Calculations on La2Ag2O2SeS (P4mm) with r2SCAN meta-GGA yield a largest shear thickness coupling k2 of 0.5 %, a largest clamped film e31f of 0.19 C/m² and a largest harvesting figure of 0.17 GPa.